Calculated properties

## Rb3AuBr2 (space group I4/mmm), Ba substituting for Rb (next to 4 Au and 2 Br), 1 in 15
PET-MAD-S 1.6+D3(BJ) (machine-learned potential) results
substitution energy E_sub: -1.58 eV

## Hg10SSeTe8 (space group P1), bismuth replacing tellurium (site 7 of 8), 1 in 16
HSE results
remark: doubtful: it includes the strain energy of another functional's geometry
substitution energy E_sub: 1.36 eV

## TaSn3S4Se4 (space group P2/m), iodine replacing selenium (next to 3 Sn), 1 in 8
optB88-vdW results
remark: doubtful: it includes the strain energy of another functional's geometry
substitution energy E_sub: -0.41 eV

## orthorhombic PtSi (space group Pnma), Cd substituting for Si, 1 in 16
optPBE-vdW results
substitution energy E_sub: 0.23 eV

## AuGa5Te8 (space group C2), iodine replacing tellurium (site 2 of 4), 1 in 16
PET-MAD-S 1.6+D3(BJ) (machine-learned potential) results
substitution energy E_sub: -0.14 eV

## WPO5 (space group C2/c), fluorine replacing oxygen (site 2 of 3), 1 in 20
HSE results
substitution energy E_sub: 1.13 eV

## Hf5Si4 (space group P41212), arsenic replacing silicon (site 1 of 2), 1 in 16
PET-OMat-S (machine-learned potential) results
substitution energy E_sub: -0.08 eV

## CuSbSnS4 (space group Imma), titanium replacing tin, 1 in 4
r²SCAN results
substitution energy E_sub: -3.27 eV

## CdAlAsSe (space group R3m), tin replacing aluminum, 1 in 7
GGA-PBEsol results
substitution energy E_sub: 1.55 eV

## Co2AlSi2 (space group P-3m1), arsenic replacing silicon, 1 in 18
r2SCAN+rVV10 results
substitution energy E_sub: 1.02 eV

## Pb2SnSe2Te (space group P-3m1), iodine replacing tellurium, 1 in 4
GGA-PBEsol results
substitution energy E_sub: -0.12 eV

## K2H6PbO6 (space group R-3), selenium replacing oxygen, 1 in 24
GGA-PBEsol results
remark: doubtful: the cell isn't fully relaxed
substitution energy E_sub: 2.73 eV

## Zr2WTiTe8 (space group P-1), Ta substituting for Zr, 1 in 6
r2SCAN+rVV10 results
substitution energy E_sub: 1.70 eV

## K4Ta3NbO12 (space group R-3m), strontium replacing potassium (site 1 of 2), 1 in 8
r²SCAN results
substitution energy E_sub: -2.18 eV

## HfGe2 (space group P3212), tantalum replacing hafnium, 1 in 9
HSE results
substitution energy E_sub: 0.43 eV

## D03 Fe3Ge, platinum replacing germanium, 1 in 8
DFT-LDA results
remark: doubtful: it includes the strain energy of another functional's geometry
substitution energy E_sub: 0.97 eV

## Ta2Mo9 (space group P-1), hafnium replacing tantalum, 1 in 6
r2SCAN+D3(BJ)-ATM+SOC results
remark: doubtful: it includes the strain energy of another functional's geometry
substitution energy E_sub: 0.19 eV

## Ca2PtAu (space group Fm-3m), Y substituting for Ca, 1 in 16
r²SCAN results
substitution energy E_sub: -0.47 eV

## CrAs2 (space group Pnn2), sulfur replacing arsenic, 1 in 24
r²SCAN results
substitution energy E_sub: -0.74 eV

## Co3AsO8 (space group R-3m), bismuth replacing arsenic, 1 in 4
r2SCAN+rVV10 results
substitution energy E_sub: 2.44 eV

## WCrMn4 (space group F-43m), molybdenum replacing tungsten, 1 in 4
GGA-PBEsol results
substitution energy E_sub: 0.07 eV

## Ti2Ag (space group I4/mmm), yttrium replacing titanium, 1 in 18
GGA-PBEsol results
substitution energy E_sub: 0.77 eV

## Ta2W3S5Se5 (space group Cm), tellurium replacing selenium (site 1 of 5), 1 in 15
r2SCAN+D3(BJ) results
substitution energy E_sub: 0.90 eV

## Cr3Si-type Mo3Al, lead replacing molybdenum, 1 in 24
SG4 results
remark: doubtful: it includes the strain energy of another functional's geometry
substitution energy E_sub: 3.67 eV